{"compound": "Ba12Ga3O4", "space_group": "Im-3", "system": "(211) surface, ending in Ba over Ba and Ba and, on the other side, ending in Ba over Ba2Ga2O2", "method": "r²SCAN+rVV10", "mean surface excess energy per unit area [J/m^2]": 0.60, "mean surface stress (fxx + fyy)/2 (tension positive) [N/m]": 0.4}
{"compound": "La3Pd5Si(011) slab", "space_group": "No. 74", "system": "terminated by 2 Pd, with LaPd2 beneath and, on the other side, LaPd2-terminated, with LaSi beneath", "method": "r²SCAN", "mean surface excess energy per unit area [J/m^2]": 1.24, "mean surface stress (fxx + fyy)/2 (tension positive) [N/m]": 0.6}